Computed values

PET-OMat-S (machine-learned potential) run on V2CO (R-3m, No. 166) finished: C44 = 95.08 GPa
WC run on Si3Ge2Sn (P3m1, No. 156) (remark: doubtful) finished: C44 = 42.11 GPa, Poisson's ratio (Hill) = 0.252, Vickers hardness (empirical model) = 6.417 GPa
MACE-MPA-0 (machine-learned potential) run on AlScGaInO6 (R3, No. 146) finished: C44 = 79.36 GPa, highest Γ-point phonon frequency of the simulation cell = 646.0 cm^-1, alloy formation enthalpy from the R3 parent compounds InGaAl2O6 and InGaSc2O6 = 25.81 meV/atom, Poisson's ratio (Hill) = 0.303, v_L (polycrystal) = 7.442 km/s, transverse sound velocity v_t of the polycrystalline aggregate = 3.959 km/s
DFT-PBE run on ordered InP0.8As0.2 (R3m, No. 160) finished: C44 = 26.24 GPa, Poisson's ratio (Hill) = 0.276, Vickers hardness (empirical model) = 4.523 GPa, v_L (polycrystal) = 4.515 km/s, transverse sound velocity v_t of the polycrystalline aggregate = 2.513 km/s, θ_D^el = 277.5 K
SevenNet-l3i5 (machine-learned potential) run on Hf2N2S (P63/mmc, No. 194) finished: C44 = 62.05 GPa, Poisson's ratio (Hill) = 0.332, v_L (polycrystal) = 5.075 km/s, transverse sound velocity v_t of the polycrystalline aggregate = 2.543 km/s, θ_D^el = 349.7 K
MACE-MPA-0 (machine-learned potential) run on AlGaO3 (R3c) finished: C44 = 105.6 GPa, Poisson's ratio (Hill) = 0.275, v_L (polycrystal) = 8.520 km/s, transverse sound velocity v_t of the polycrystalline aggregate = 4.749 km/s, θ_D^el = 748.3 K
DFT-PBEsol run on Hf2CrCN2 (P3m1, No. 156) finished: C44 = 182.1 GPa, largest atomic spin magnetic moment = 1.779 μB, Poisson's ratio (Hill) = 0.223, v_L (polycrystal) = 6.424 km/s, transverse sound velocity v_t of the polycrystalline aggregate = 3.836 km/s, θ_D^el = 574.0 K
PET-MAD-S 1.6 (machine-learned potential) run on NbHfN2 (P-6m2, No. 187) finished: C44 = 166.7 GPa, Poisson's ratio (Hill) = 0.196
DFT-PBEsol run on ordered Hg0.5Zn0.5Se (P3m1, No. 156) (remark: doubtful) finished: C44 = 16.63 GPa, Poisson's ratio (Hill) = 0.354, v_L (polycrystal) = 3.404 km/s, transverse sound velocity v_t of the polycrystalline aggregate = 1.618 km/s, θ_D^el = 184.1 K
MACE-MPA-0 (machine-learned potential) run on FeMnTe2 (P-3m1, No. 164) finished: C44 = 38.40 GPa
PET-OMat-S (machine-learned potential) run on NbTaN (P4/nmm, No. 129) finished: C44 = 68.51 GPa
SevenNet-0 (machine-learned potential) run on Zn4CdMgO6 (P3m1, No. 156) finished: C44 = 26.34 GPa, highest Γ-point phonon frequency of the simulation cell = 576.5 cm^-1
DFT-PBEsol run on ordered Sr0.5Ca0.5F2 (P4/mmm, No. 123) finished: C44 = 29.70 GPa
SevenNet-l3i5 (machine-learned potential) run on Mn2Pt2SnSb (R3m) finished: C44 = 21.91 GPa
MEAM (force field) run on MnNi4 (I4/mmm) finished: C44 = 100.7 GPa, Poisson's ratio (Hill) = 0.307, v_L (polycrystal) = 5.702 km/s, transverse sound velocity v_t of the polycrystalline aggregate = 3.012 km/s, θ_D^el = 447.7 K
SevenNet-l3i5 (machine-learned potential) run on Hf2BiLiO6 (R3, No. 146) finished: C44 = 49.37 GPa, highest Γ-point phonon frequency of the simulation cell = 737.9 cm^-1, Poisson's ratio (Hill) = 0.283, v_L (polycrystal) = 4.543 km/s, transverse sound velocity v_t of the polycrystalline aggregate = 2.497 km/s, θ_D^el = 350.4 K
Stillinger-Weber (force field) run on ordered Cd0.5Hg0.5Te0.125S0.375Se0.5 (R3m, No. 160) finished: C44 = 23.35 GPa, highest Γ-point phonon frequency of the simulation cell = 349.0 cm^-1, alloy formation enthalpy from the R3m parent compounds CdHgSSe and CdHgTeSe = 7.818 meV/atom
MACE-MPA-0 (machine-learned potential) run on ZnSiO3 (R32, No. 155) finished: C44 = 78.83 GPa, Poisson's ratio (Hill) = 0.332, v_L (polycrystal) = 7.758 km/s, transverse sound velocity v_t of the polycrystalline aggregate = 3.895 km/s, θ_D^el = 621.1 K
MACE-MPA-0 (machine-learned potential) run on Zr2HfN3 (I4/mmm, No. 139) finished: C44 = 104.0 GPa, Poisson's ratio (Hill) = 0.288, v_L (polycrystal) = 6.807 km/s, transverse sound velocity v_t of the polycrystalline aggregate = 3.714 km/s, θ_D^el = 537.9 K
MACE-MPA-0 (machine-learned potential) run on YSc3B8 (P6/mmm) finished: C44 = 152.6 GPa, highest Γ-point phonon frequency of the simulation cell = 757.6 cm^-1, alloy formation enthalpy from the P6/mmm parent compounds ScB2 and YB2 = 26.30 meV/atom, Poisson's ratio (Hill) = 0.187, v_L (polycrystal) = 10.25 km/s, transverse sound velocity v_t of the polycrystalline aggregate = 6.359 km/s
PET-OMAD-S (machine-learned potential) run on ordered In0.2Ga0.4Al0.4As (I-4m2, No. 119) finished: C44 = 43.02 GPa
DFT (LDA) run on SnCu2Ag (P-6m2, No. 187) finished: C44 = 27.99 GPa
PET-MAD-S 1.6 (machine-learned potential) run on Cr2CO (P-6m2, No. 187) finished: C44 = 209.9 GPa, Poisson's ratio (Hill) = 0.250, v_L (polycrystal) = 8.909 km/s, transverse sound velocity v_t of the polycrystalline aggregate = 5.141 km/s, θ_D^el = 837.2 K
PET-MAD-S 1.6 (machine-learned potential) run on ScBSe3 (I-4m2) finished: C44 = 27.06 GPa, Poisson's ratio (Hill) = 0.268, v_L (polycrystal) = 5.380 km/s, transverse sound velocity v_t of the polycrystalline aggregate = 3.028 km/s, θ_D^el = 365.6 K